When an O atom (of a hydroxyl; neighbours Ga at 1.91 Å (which has 5 O), In at 2.27 Å (6 O), In at 2.57 Å (6 O); H at 0.982 Å; 0.98 Å from the defect) at interstitial H (charge +1; as a hydroxyl; nearest metals Ga at 2.4 Å, In at 2.5 Å, In at 2.7 Å, In at 2.9 Å and In at 3.0 Å) in InGaZnO₄ in the amorphous phase (broadening = 1 eV, energy calibrated to expt. ZnO peak) is calculated with r²SCAN with a full core hole (remark: such values missed their lab check; a learned potential made the glass), the onset of the O K-edge absorption (where the cross-section reaches 0.25 Mb) is 533.38 eV, the centroid of the O K-edge absorption (over 528 to 548 eV) is 539.52 eV, the peak energy of the O K-edge absorption (1st of 4 peaks) is 536.0 eV, the peak energy of the O K-edge absorption (2nd of 4 peaks) is 539.1 eV, the peak energy of the O K-edge absorption (3rd of 4 peaks) is 542.3 eV and the peak energy of the O K-edge absorption (4th of 4 peaks) is 543.9 eV.